Calculated properties

BaSrCaRuO$_{6}$ (F-43m, No. 216) by HSE12s (remark: not the ground state) → computed band-gap energy 0.00 eV
ordered Al$_{0.75}$Ga$_{0.25}$O (C2, No. 5), -2% (001) biaxial strain by HSE12 → computed band-gap energy 3.42 eV
C$_{3}$H$_{20}$N$_{4}$Se$_{10}$ (Fmm2, No. 42) by HSE06+D3 → computed band-gap energy 1.97 eV
Cu$_{4}$In$_{3}$Sb (Cmmm, No. 65) by GGA-PBEsol → computed band-gap energy 0.00 eV